TaTiN<sub>2</sub> (I4<sub>1</sub>/amd, tetragonal), aluminum diffusion via vacancies, ordered alloy, substitutional on the N site, paired with a N vacancy
functional: DFT (r2SCAN)
remark: not checked against measurements; activation energies built on it missed their lab check
diffusion barrier along [010]: 1.60 eV
upper bound on the migration barrier for three-dimensional diffusion: 1.66 eV
maximum saddle-point energy of the dopant-moving jumps, with the lowest dopant–vacancy pair as zero: 1.09 eV

CH<sub>3</sub>CHC(O)CHCHCHCH + O → CH<sub>3</sub>CHC(O)CHCHCHC + OH reaction with all species adsorbed on Ir(111)
functional: optB88-vdW//rev-vdW-DF2
remark: not checked against measurements
Δ<sub>r</sub>E for separately adsorbed species: 0.30 eV

tungstenite (WS<sub>2</sub>) (P6<sub>3</sub>/mmc, hexagonal), interstitial lithium, under the most favourable growth conditions for the dopant, Δμ_Li = -1.58 eV relative to the elemental phase
functional: r²SCAN+rVV10 with HSE06 band edges + a hydrogenic model with r²SCAN's band mass
remark: a lower state may be missing; not checked against measurements
formation energy in the 0 charge state with the Fermi level at the valence band maximum: 1.41 eV

amorphous Si<sub>2</sub>N<sub>2</sub>O terminated with 1.7 NH<sub>2</sub>, 3.4 OH and 3.4 NH groups per nm², etch step (*NH)2(*O)Si(OH) + HF(g) → (*NH)(*O)SiF(OH) + *NH2 (HF breaking the Si-N back bond), cleavage of the 1.73 Å bond of the Si initially coordinated by O at 1.62 and 1.66 Å and N at 1.70 and 1.73 Å, cell area 1.18 nm²
functional: r²SCAN+rVV10
remark: not checked against measurements; one patch of a glass that a learned potential made; one site of one small amorphous model; the surface is metastable, as it has a lower form
adsorption energy ΔE<sub>ads</sub> of the unreacted species (more negative = more strongly bound): -0.88 eV
ΔE<sub>r</sub> for the best of the sites examined (separated reactants to product): -1.30 eV

interstitial O in amorphous In-Ga-Zn oxide (In:Ga:Zn = 3:1:2), at a site where it rests at charge 0 as a peroxide ion, with O bonded to Ga at 1.86 Å, In at 2.27 Å, and O bonded to Zn at 2.02 Å, In at 2.32 Å, Fermi level at the conduction band minimum, against ½O2
functional: HSE06 (relaxed in HSE06)
remark: a learned potential made the glass; not checked against measurements, and a related check on crystals missed; one site in one model
defect formation energy, q = 0: 0.71 eV
defect formation energy, q = -1: 0.66 eV
defect formation energy, q = -2: -0.31 eV

amorphous InGaZnO4, Zn atom (bonded to 4 O; 2.93 Å from the defect) at interstitial H (charge +1; as a hydroxyl; nearest metals Zn at 2.4 Å, Ga at 2.5 Å, In at 2.8 Å, In at 2.9 Å and Zn at 2.9 Å)
functional: DFT (r2SCAN)
remark: not checked against measurements; a learned potential made the glass; includes a lasting rearrangement of the glass; without the cell's charged background, about 0.2 eV higher per unit of positive charge; with the core hole its sign may differ
initial-state Zn 1s binding energy relative to the average for zinc in the defect-free film: -0.03 eV
Zn 1s binding energy shift in the initial-state approximation, relative to the same atom without the defect: 0.07 eV

amorphous SiO<sub>2</sub> film surface with an areal OH density of 4.1/nm², reaction O-H* + HfCp(NMe2)3 → O-Hf(C5H5)(NMe2)2* + HNMe2 (HfCp(NMe2)3 = (cyclopentadienyl)tris(dimethylamido)hafnium) at a full inhibitor layer of butanoic acid (bound by nPrCOOH + OH* → C4H7O2* + H2O; 3.4 per nm²), less one molecule per cell,, 1.45 nm² supercell, gas pressure 10 Pa
functional: transition-state theory on rev-vdW-DF2//r²SCAN+rVV10
remark: not checked against measurements; from a constrained structure, not a true saddle; one patch of a glass that a learned potential made; the slab has a lower form; with estimated vibrations
decadic logarithm of the rate coefficient in s⁻¹ for reaction out of the adsorbed state at 250 °C: 11.5
log10 of the reverse rate constant in s⁻¹ at 250 °C: 7.3
log10 of the reactive uptake coefficient at 250 °C: 0.0

wurtzite AlN, germanium dopant on a nitrogen site, spin magnetic moments of 1 and 2 μB in charge states +4 and +3, respectively
functional: DD-r²SCAN
remark: one charge is never the lowest (negative U); an unsure charge correction
transition level (3+/4+) above E<sub>v</sub>: 1.12 eV
transition level (3+/4+) below E<sub>c</sub>: 5.53 eV